According to HSE, interstitial C near the interface of Al2O3 on 4H-SiC(0001) (1.1 Å into the amorphous Al2O3 from interface 1, the Si face, (0001), of 4H-SiC against Al2O3, bonded to 1 Al + 2 O at charge +2, bonded to 3 Al + 1 O at charge -2) (remark: one site in one model; a metastable level; includes a wider rearrangement of the stack; its depth differs with its charge; this method missed its lab check; includes rebonding) has a vertical level above valence band of 4H-SiC (charge 0 to -1) of 3.48 eV, a relaxation energy after the vertical transition (charge 0 to -1) of 0.82 eV, a vertical level above valence band of 4H-SiC (charge -1 to 0) of 0.71 eV, a relaxation energy after the vertical transition (charge -1 to 0) of 1.95 eV and a mass-weighted displacement ΔQ between the charge states (0/-1) of 18.4 amu^½ Å. According to HSE, C on Si's site near the interface of SiO2 on the polar faces of 4H-SiC (model 3) (0.8 Å into the 4H-SiC from interface 1, the Si face, (0001), of 4H-SiC against SiO2, at a site bonded to 3 C + 1 O) (remark: one site in one model; this method missed its lab check) has a vertical level above valence band of 4H-SiC (charge -1 to -2) of 3.48 eV, a relaxation energy after the vertical transition (charge -1 to -2) of 0.47 eV, a vertical level above valence band of 4H-SiC (charge -2 to -1) of 2.28 eV, a relaxation energy after the vertical transition (charge -2 to -1) of 0.73 eV and a mass-weighted displacement ΔQ between the charge states (-1/-2) of 1.2 amu^½ Å.